Computed values

Task: estimate the r2SCAN+rVV10 result for an orthorhombic Ca₂NiCuSn₄(010) slab [Amm2, No. 38] (8.7 Å slab).
Answer: surface energy 0.90 J/m2

Task: estimate the HSE06 result for cubic CrFeSi [F4̄3m, No. 216] (remark: doubtful: it includes the strain energy of another functional's geometry).
Answer: ΔH_f 0.56 eV per atom

Q: What does HSE06 give for the neutral P vacancy (V_P) (site 2 of 3) in orthorhombic In₂PAs [Pmm2, No. 25] (32-atom host supercell, chemical potentials taken from the elemental phases) (remark: doubtful: it includes the strain energy of another functional's geometry)?
A: The E_f is 2.90 eV.

Q: What does PBEsol give for monoclinic K₂ThAu₂Te₄ [C2/m, No. 12]?
A: The calculated largest spacing between adjacent energy levels near the Fermi level is 0.739 eV and the calculated ε(lowest unoccupied) − ε(highest occupied) is 0.739 eV.